- Ge(100)-2×1 surface saturated with H–Ge–Ge–SH dimers, all oriented the same way within a row, C atom (in C3H9Si; bonded to 3 H and Si; one of 3 alike) of the adsorbed product of the step S-H* + SiMe3(NMe2) → S-SiMe3* + HNMe2, adsorption density 0.78 nm⁻²: PBEsol ΔSCF on r2SCAN+rVV10 geometries (remark: not checked against measurements; the product may have lower forms) core-level C 1s binding-energy shift (relative to C bonded to 3 H and Si in gaseous SiMe3(NMe2)) -0.86 eV
- Σ29 (423)[11-2] symmetric tilt grain boundary in fcc Rh: LAK + Landauer transport (remark: the same calculation in r2SCAN missed its lab check) specific resistance 0.391 fΩ m², mean electron reflection probability 47.2 %, Landauer conductance per area 1.208 ×10¹⁵ S/m²